First-principles data

| crystal | symmetry | case | functional | result |
|---|---|---|---|---|
| cubic SrVO$_{3}$ | Pm-3m, No. 221 | AFM, alternating (111) planes | DFT (PBEsol) | crystal density 5.595 g/cm^3; mean nearest-neighbour (NN) spacing 2.064 Å |
| rhombohedral HgCdSTe | R3m, No. 160 | - | r2SCAN meta-GGA | crystal density 6.464 g/cm^3; mean nearest-neighbour (NN) spacing 2.638 Å; cell length a 4.408 Å; c 21.65 Å; avg. NN distance at the Cd site (4 neighbors) 2.685 Å |